Computed values

GaCuSSe (P3m1, #156) / PBE / average DOS within approximately ±0.2 eV of the Fermi level 0.252 states/eV per atom / average Fermi velocity 2.347 10⁵ m/s
Mg2Pb (Fm-3m), (110) surface, 14.7 Å film / PBE / average DOS within approximately ±0.2 eV of the Fermi level 0.055 states/eV per atom
AlCuNi (I4mm, #107), (100) surface, 7.3 Å thick film / PBE (remark: doubtful) / average DOS within approximately ±0.2 eV of the Fermi level 0.594 states/eV per atom
ReMoS₂Te₂ (Cm, #8), two-dimensional structure, layer number N = 1 / PBE+D3(BJ) / average DOS within approximately ±0.2 eV of the Fermi level 0.441 states/eV per atom